DFT results

r2SCAN meta-GGA run on K₂SnBrClI₄ [I4mm] (remark: doubtful) finished: directionally averaged hole effective mass (harmonic mean) = 0.860 m_e
PET-OMat-S (machine-learned potential) run on MnFe₂CoPd₂ [P2/m] finished: lowest zone-center optical phonon frequency (negative if imaginary) = 68.90 1/cm
DFT-LDA run on SbVTe₄ [P6̄m2] finished: DOS near E_F (about ±0.2 eV) = 0.612 states/eV per atom, spin polarisation of the electronic states near the Fermi level = -25.12 %, largest local magnetic moment (spin contribution) = 0.749 Bohr magnetons
rev-vdW-DF2 run on SbB₂N₃ [Fmm2] finished: DOS near E_F (about ±0.2 eV) = 0.063 states/eV per atom